Crystal  Space group  Method  Remark  Result
TlLa5S8  I-4  r²SCAN  -  calculated least direct gap with spin-orbit coupling 2.05 eV
ZrPd15Sn4  P4/mmm  r²SCAN  -  interband ε2 (3 eV) 13; interband ε2 (5 eV) 6.6
Cs5PtBi2  R-3m  r2SCAN+rVV10  -  volume 44.5 Å³/atom
Rb2SmErS4  P2/m  r2SCAN+rVV10  4f levels left out  energy above hull 4 meV/atom; density 4.70 g/cm³
MgRh4Zn2Si  P4/mmm  r²SCAN  -  interband ε2 (0.5 eV) 26; interband ε2 (0.75 eV) 21; interband ε2 (1 eV) 19; interband ε2 (1.25 eV) 16; interband ε2 (1.5 eV) 16; interband ε2 (2 eV) 17
Rh3Zn5  Cmmm  r²SCAN  -  width of hyperbolic range 0.00 eV; mean interband ε2 from 800 to 2500 nm 36
Mg5Au2Ga5  C2/m  r²SCAN  -  absorption of a small sphere in water (400 to 700 nm) 11 μm²/μm³; absorption of a small sphere in water (700 to 1350 nm) 3.5 μm²/μm³
La2Ir3PtSi4  P-4m2  r²SCAN  -  nearest neighbours (Ir–Si) 2.43 Å; nearest neighbours (Pt–Si) 2.50 Å; nearest neighbours (La–Ir) 3.19 Å
Mg2Pt2Zn3  C2/m  r²SCAN  -  colour CIELAB (L*) 79; colour CIELAB (a*) 0.00; colour CIELAB (b*) 0.00; colour CIELAB (C*) 1
Ba3Sn  P63/m  r²SCAN  -  states at Fermi level with spin-orbit coupling 0.57 per eV per atom
C26H30Cl2F2N4O2Pd  P-1  r2SCAN+rVV10  -  electrons per atom (filled shells, N 2p) 3.5; band centre from the valence band top (filled shells, N 2p) -5.25 eV; electrons per atom (filled shells, H 1s) 0.7; band centre from the valence band top (filled shells, H 1s) -5.29 eV; electrons per atom (filled shells, Pd 4d) 8.7; band centre from the valence band top (filled shells, Pd 4d) -1.60 eV
CdIn6Br8  R-3  r2SCAN+rVV10  -  distance to the next valence band 0.05 eV
CaMg2Ga2N4  Cm  r²SCAN  -  hole mass (along b) 1.3 m_e; hole mass (at 12° from the normal to the bc plane) 2.6 m_e; hole mass (at 12° from c) 4.6 m_e
Y2Ni3RuP4  P-4m2  r²SCAN  -  electrons per atom (filled shells, Y 4d) 2.3; band centre from the Fermi level (filled shells, Y 4d) -3.66 eV; electrons per atom (filled shells, Ni 3d) 8.8; band centre from the Fermi level (filled shells, Ni 3d) -2.93 eV; electrons per atom (filled shells, Ru 4d) 7.4; band centre from the Fermi level (filled shells, Ru 4d) -3.08 eV
NiAuAs4  P21/c  r²SCAN  -  interband ε2 (3 eV) 23; interband ε2 (5 eV) 6.7
CuAg4Au4  I4/mmm  r²SCAN  -  volume 16.8 Å³/atom
Y4Cu3Ga  R-3m  r²SCAN  -  permittivity at 633 nm (ε1) -0.20; permittivity at 633 nm (ε2) 12
Sc6CrBi2  P-62m  r²SCAN  metallic, and in good metals electrons carry most of the heat  bulk over shear modulus 1.49; longitudinal sound speed 4.62 km/s; transverse sound speed 2.75 km/s; mean sound speed 3.05 km/s; Debye temperature 315 K; minimum lattice thermal conductivity 0.68 W/(m K)
ordered Ba0.5Sr0.5SbAs  Pm  r2SCAN+rVV10  -  quadrupole coupling size (Sr) 4.54 MHz; highest NQR line (Sr) 0.696 MHz
NiCuAu  C2/m  r²SCAN  -  plasma frequency 4.94 eV; rms Fermi velocity 5.18 ×10⁵ m/s; resistivity times mean free path 11.4 ×10⁻¹⁶ Ω m²; lowest plasma frequency 4.48 eV; highest plasma frequency 5.62 eV; resistivity times mean free path along best axis 9.56 ×10⁻¹⁶ Ω m²
Rh3GaAl2  P4/mmm  r²SCAN  -  mean Bader charge (Rh) -1.61 e; mean Bader charge (Ga) 0.65 e; mean Bader charge (Al) 2.09 e
Ta4ZnC2As  P-6m2  r²SCAN  -  reflectance (450 nm) 47 %; reflectance (550 nm) 49 %; reflectance (633 nm) 52 %; reflectance (650 nm) 53 %
YPtZn2Al  Imm2  r²SCAN  -  electrons per atom (filled shells, Y 4d) 2.2; band centre from the Fermi level (filled shells, Y 4d) -2.51 eV; electrons per atom (filled shells, Pt 5d) 9.1; band centre from the Fermi level (filled shells, Pt 5d) -3.74 eV; electrons per atom (filled shells, Zn 3d) 9.9; band centre from the Fermi level (filled shells, Zn 3d) -7.54 eV
Ti6Nb2Al  C2/m  r²SCAN  -  formation energy -0.06 eV/atom
Ti10PtSb5  I422  r²SCAN  -  absorption of a small sphere in water (400 to 700 nm) 16 μm²/μm³; absorption of a small sphere in water (700 to 1350 nm) 5.7 μm²/μm³
SrMgO2  Pnma  r²SCAN  -  mean Bader charge (Sr) 1.55 e; mean Bader charge (Mg) 1.72 e; mean Bader charge (O) -1.63 e
Na4Np3TaN8  R-3m  r²SCAN  -  sizes of spin moments (with spin-orbit coupling, Np) 1.78 μB; sizes of spin moments (with spin-orbit coupling, N) 0.11 μB; net spin moment (with spin-orbit coupling) 5.62 μB per formula unit
Sr2LaRh4Sn3  P-4m2  r²SCAN  -  absorption of a small sphere in water (400 to 700 nm) 18 μm²/μm³; absorption of a small sphere in water (700 to 1350 nm) 6.4 μm²/μm³
C18H20N8O2Pt  P-1  HSE06  -  calculated least direct gap 3.97 eV; calculated band gap with spin-orbit coupling 3.54 eV; calculated least direct gap with spin-orbit coupling 3.76 eV
Mg3ZrCd4  P4/mmm  r²SCAN  -  colour CIELAB (L*) 81; colour CIELAB (a*) 1; colour CIELAB (b*) 3; colour CIELAB (C*) 3
Pt6Cu2B  Fm-3m  r²SCAN  -  formation energy -0.16 eV/atom
TiSnNbO6  P-31c  HSE06  -  calculated band gap with spin-orbit coupling 0.00 eV